First-principles data

We ran r2SCAN meta-GGA on Sr2PtSnO6 (space group P2_1/c, no. 14) and found that its one-dimensional rms displacement of Sr atoms at 298 K is 0.080 Å, its one-dimensional rms displacement of Pt atoms at 298 K is 0.050 Å, its one-dimensional rms displacement of Sn atoms at 298 K is 0.055 Å and its one-dimensional rms displacement of O atoms at 298 K is 0.089 Å.
When monoclinic SiP2O7 is calculated with r2SCAN meta-GGA, the one-dimensional rms displacement of Si atoms at 298 K is 0.059 Å, the one-dimensional rms displacement of P atoms at 298 K is 0.056 Å and the one-dimensional rms displacement of O atoms at 298 K is 0.080 Å.
We ran r2SCAN+rVV10 on AgScZrSe4 (space group Imma, no. 74) and found that its one-dimensional rms displacement of Ag atoms at 298 K is 0.130 Å, its one-dimensional rms displacement of Sc atoms at 298 K is 0.112 Å, its one-dimensional rms displacement of Zr atoms at 298 K is 0.115 Å and its one-dimensional rms displacement of Se atoms at 298 K is 0.106 Å.
When α-Sn (space group Fd-3m, no. 227) is calculated with r2SCAN meta-GGA, the one-dimensional rms displacement of Sn atoms at 298 K is 0.117 Å.
When TiRhSn (space group Cm, no. 8) is calculated with r2SCAN meta-GGA, the one-dimensional rms displacement of Ti atoms at 298 K is 0.074 Å, the one-dimensional rms displacement of Rh atoms at 298 K is 0.070 Å and the one-dimensional rms displacement of Sn atoms at 298 K is 0.073 Å.
When Ca4Se3S (space group P4/mmm) is calculated with r2SCAN+rVV10, the one-dimensional rms displacement of Ca atoms at 298 K is 0.094 Å, the one-dimensional rms displacement of Se atoms at 298 K is 0.087 Å and the one-dimensional rms displacement of S atoms at 298 K is 0.092 Å.
We ran r2SCAN+rVV10 on anticotunnite Rb2S and found that its one-dimensional rms displacement of Rb atoms at 298 K is 0.174 Å and its one-dimensional rms displacement of S atoms at 298 K is 0.161 Å.
When Sr2Bi2Ti2OF2 (space group I4/mmm, no. 139) is calculated with r2SCAN meta-GGA, the one-dimensional rms displacement of Sr atoms at 298 K is 0.098 Å, the one-dimensional rms displacement of Bi atoms at 298 K is 0.085 Å, the one-dimensional rms displacement of Ti atoms at 298 K is 0.085 Å, the one-dimensional rms displacement of O atoms at 298 K is 0.086 Å and the one-dimensional rms displacement of F atoms at 298 K is 0.104 Å.
When MgGeF6 (space group R-3) is calculated with r2SCAN meta-GGA, the one-dimensional rms displacement of Mg atoms at 298 K is 0.082 Å, the one-dimensional rms displacement of Ge atoms at 298 K is 0.073 Å and the one-dimensional rms displacement of F atoms at 298 K is 0.105 Å.
When SrSbF7 (space group P-1, no. 2) is calculated with r2SCAN meta-GGA, the one-dimensional rms displacement of Sr atoms at 298 K is 0.109 Å, the one-dimensional rms displacement of Sb atoms at 298 K is 0.107 Å and the one-dimensional rms displacement of F atoms at 298 K is 0.151 Å.
When shandite-type Co3Sn2S2 is calculated with r2SCAN meta-GGA, the one-dimensional rms displacement of Co atoms at 298 K is 0.077 Å, the one-dimensional rms displacement of Sn atoms at 298 K is 0.082 Å and the one-dimensional rms displacement of S atoms at 298 K is 0.071 Å.
We ran r2SCAN meta-GGA on PdGa (space group P213) and found that its one-dimensional rms displacement of Pd atoms at 298 K is 0.079 Å and its one-dimensional rms displacement of Ga atoms at 298 K is 0.086 Å.
When double perovskite Ba2ZnWO6 is calculated with r2SCAN meta-GGA, the one-dimensional rms displacement of Ba atoms at 298 K is 0.078 Å, the one-dimensional rms displacement of Zn atoms at 298 K is 0.082 Å, the one-dimensional rms displacement of W atoms at 298 K is 0.057 Å and the one-dimensional rms displacement of O atoms at 298 K is 0.085 Å.
When Eu2FeH6 (space group Fm-3m) is calculated with r2SCAN meta-GGA, the one-dimensional rms displacement of Eu atoms at 298 K is 0.088 Å, the one-dimensional rms displacement of Fe atoms at 298 K is 0.077 Å and the one-dimensional rms displacement of H atoms at 298 K is 0.149 Å.
When SrZnSbF (space group P4/nmm, no. 129) is calculated with r2SCAN meta-GGA, the one-dimensional rms displacement of Sr atoms at 298 K is 0.113 Å, the one-dimensional rms displacement of Zn atoms at 298 K is 0.132 Å, the one-dimensional rms displacement of Sb atoms at 298 K is 0.113 Å and the one-dimensional rms displacement of F atoms at 298 K is 0.118 Å.
When Sr3Fe2O5Br2 (space group I4/mmm) is calculated with r2SCAN+U+rVV10, the one-dimensional rms displacement of Sr atoms at 298 K is 0.093 Å, the one-dimensional rms displacement of Fe atoms at 298 K is 0.071 Å, the one-dimensional rms displacement of O atoms at 298 K is 0.098 Å and the one-dimensional rms displacement of Br atoms at 298 K is 0.101 Å.
When YCo3O6 (space group C2/m, no. 12) is calculated with r2SCAN+U, the one-dimensional rms displacement of Y atoms at 298 K is 0.068 Å, the one-dimensional rms displacement of Co atoms at 298 K is 0.050 Å and the one-dimensional rms displacement of O atoms at 298 K is 0.063 Å.
We ran r2SCAN meta-GGA on Nd3UO6Cl3 (space group P6_3/m, no. 176) and found that its one-dimensional rms displacement of Nd atoms at 298 K is 0.080 Å, its one-dimensional rms displacement of U atoms at 298 K is 0.068 Å, its one-dimensional rms displacement of O atoms at 298 K is 0.087 Å and its one-dimensional rms displacement of Cl atoms at 298 K is 0.104 Å.
When CoNbO4 (space group C2/m, no. 12) is calculated with r2SCAN+U, the one-dimensional rms displacement of Co atoms at 298 K is 0.053 Å, the one-dimensional rms displacement of Nb atoms at 298 K is 0.053 Å and the one-dimensional rms displacement of O atoms at 298 K is 0.074 Å.
When Sr2V2O7 (space group P-1) is calculated with r2SCAN meta-GGA, the one-dimensional rms displacement of Sr atoms at 298 K is 0.094 Å, the one-dimensional rms displacement of V atoms at 298 K is 0.078 Å and the one-dimensional rms displacement of O atoms at 298 K is 0.107 Å.
When InAl2F9 (space group P321, no. 150) is calculated with r2SCAN meta-GGA, the one-dimensional rms displacement of In atoms at 298 K is 0.074 Å, the one-dimensional rms displacement of Al atoms at 298 K is 0.072 Å and the one-dimensional rms displacement of F atoms at 298 K is 0.107 Å.
When DyPS4 (space group I41/acd) is calculated with r2SCAN meta-GGA, the one-dimensional rms displacement of Dy atoms at 298 K is 0.098 Å, the one-dimensional rms displacement of P atoms at 298 K is 0.091 Å and the one-dimensional rms displacement of S atoms at 298 K is 0.110 Å.
When BaGe2As2 (space group P4_2mc, no. 105) is calculated with r2SCAN+rVV10, the one-dimensional rms displacement of Ba atoms at 298 K is 0.118 Å, the one-dimensional rms displacement of Ge atoms at 298 K is 0.092 Å and the one-dimensional rms displacement of As atoms at 298 K is 0.098 Å.
When Ba3GeS5 (space group I4/mcm, no. 140) is calculated with r2SCAN+rVV10, the one-dimensional rms displacement of Ba atoms at 298 K is 0.110 Å, the one-dimensional rms displacement of Ge atoms at 298 K is 0.090 Å and the one-dimensional rms displacement of S atoms at 298 K is 0.124 Å.
When CdZn4Se5 (space group R3m) is calculated with r2SCAN meta-GGA, the one-dimensional rms displacement of Cd atoms at 298 K is 0.139 Å, the one-dimensional rms displacement of Zn atoms at 298 K is 0.116 Å and the one-dimensional rms displacement of Se atoms at 298 K is 0.104 Å.
We ran r2SCAN meta-GGA on wolframite-type GaTaO4 and found that its one-dimensional rms displacement of Ga atoms at 298 K is 0.062 Å, its one-dimensional rms displacement of Ta atoms at 298 K is 0.055 Å and its one-dimensional rms displacement of O atoms at 298 K is 0.069 Å.
We ran r2SCAN+U on SrMoSiO5 (space group C2/c, no. 15) and found that its one-dimensional rms displacement of Sr atoms at 298 K is 0.103 Å, its one-dimensional rms displacement of Mo atoms at 298 K is 0.059 Å, its one-dimensional rms displacement of Si atoms at 298 K is 0.063 Å and its one-dimensional rms displacement of O atoms at 298 K is 0.084 Å.
When FeCo3Al4 (space group P4/mmm, no. 123) is calculated with r2SCAN meta-GGA, the one-dimensional rms displacement of Fe atoms at 298 K is 0.064 Å, the one-dimensional rms displacement of Co atoms at 298 K is 0.058 Å and the one-dimensional rms displacement of Al atoms at 298 K is 0.063 Å.
When CuRhGeS4 (space group Imma) is calculated with r2SCAN meta-GGA, the one-dimensional rms displacement of Cu atoms at 298 K is 0.096 Å, the one-dimensional rms displacement of Rh atoms at 298 K is 0.059 Å, the one-dimensional rms displacement of Ge atoms at 298 K is 0.076 Å and the one-dimensional rms displacement of S atoms at 298 K is 0.070 Å.
We ran r2SCAN meta-GGA on PtCrSnO6 (space group P4_2nm, no. 102) and found that its one-dimensional rms displacement of Pt atoms at 298 K is 0.046 Å, its one-dimensional rms displacement of Cr atoms at 298 K is 0.054 Å, its one-dimensional rms displacement of Sn atoms at 298 K is 0.054 Å and its one-dimensional rms displacement of O atoms at 298 K is 0.071 Å.
We ran r2SCAN meta-GGA on Rb2YPuO6 (space group Fm-3m, no. 225) and found that its one-dimensional rms displacement of Rb atoms at 298 K is 0.095 Å, its one-dimensional rms displacement of Y atoms at 298 K is 0.064 Å, its one-dimensional rms displacement of Pu atoms at 298 K is 0.053 Å and its one-dimensional rms displacement of O atoms at 298 K is 0.095 Å.
When K(NH3)2NH2 (space group C222_1, no. 20) is calculated with r2SCAN+rVV10, the one-dimensional rms displacement of K atoms at 298 K is 0.157 Å, the one-dimensional rms displacement of N atoms at 298 K is 0.175 Å and the one-dimensional rms displacement of H atoms at 298 K is 0.247 Å.